| crystal | symmetry | theory | remark | E$_{form}$ [eV/atom] |
|---|---|---|---|---|
| CrAl$_{2}$Ga$_{2}$ | Fmmm, orthorhombic | HSE06 | - | 0.08 |
| Ba2Fe2OSe2F2 | I4/mmm | PBEsol | - | -1.99 |
| MgZrCuZn | F$\bar{4}$3m, cubic | WC | - | -0.21 |
| In$_{2}$Si | I4/mcm, tetragonal | SevenNet-l3i5 (machine-learned potential) | doubtful: it relaxed to a cell whose proportions differ from the given one's by over 8% | 0.23 |
| Li2HgSiS2Se2 | C2 | HSE06 | - | -0.90 |
| BiGaO3 | Cm | MS2 | doubtful: it includes the strain energy of another functional's geometry | -1.67 |
| SnTaGe2 | P3m1, #156 | PET-OMat-S (machine-learned potential) | - | 0.30 |
| Co$_{2}$HfGe$_{2}$ | I4/mmm, tetragonal | PBEsol | - | -0.48 |
| LaHgAsO | P4/nmm | HSE06 | - | -1.77 |
| Pb$_{4}$ZnS$_{3}$Se$_{2}$ | I4mm, tetragonal | PBEsol | - | -0.49 |
| VSi$_{2}$C$_{3}$ | P3m1, trigonal | PBEsol | - | -0.02 |
| Cd$_{2}$Zn$_{3}$S$_{4}$Se | Imm2, orthorhombic | PBEsol | - | -0.71 |
| Ga$_{4}$AlSb$_{5}$ | Imm2, orthorhombic | r²SCAN | - | -0.24 |
| Ag$_{2}$Al$_{2}$Se$_{3}$Te | C2, monoclinic | r2SCAN+D3(BJ)-ATM | doubtful: it includes the strain energy of another functional's geometry | -0.63 |
| HfZrZn$_{2}$ | Fm$\bar{3}$m, cubic | MACE-MPA-0 (machine-learned potential) | - | -0.24 |
| TaRuIrAl | Pmmm, orthorhombic | MACE-MPA-0 (machine-learned potential) | - | -0.65 |